Calculated properties

A C atom (in C9H24HfN3; bonded to 3 H, N and Hf) of the adsorbed product of the step Hf(NEtMe)4 → Hf(NEtMe)3* + NEtMe* on bare β-Si3N4(0001) (coverage 0.67 per nm²) was studied in HSE06 ΔSCF on r2SCAN+rVV10 geometries (remark: not checked against measurements; the surface is metastable, as it has a lower form; the product may have lower forms), where its carbon 1s core-electron binding-energy shift relative to C bonded to 3 H and N in gaseous Hf(NEtMe)4, averaged over 4 such atoms equals 1.95 eV.
Within rev-vdW-DF2, an adlayer of NiCp on Ni/Si-terminated NiSi(010) (axes b < a < c) (surface cell area 1.73 nm²) is found to have a WF at 2.3 per nm² of 4.12 eV, an average Bader charge per adsorbate at a coverage of 2.3 nm⁻² of -0.46 e, a WF at 2.9 per nm² of 4.09 eV, an average Bader charge per adsorbate at a coverage of 2.9 nm⁻² of -0.45 e, a WF at 3.5 per nm² of 4.21 eV and an average Bader charge per adsorbate at a coverage of 3.5 nm⁻² of -0.42 e.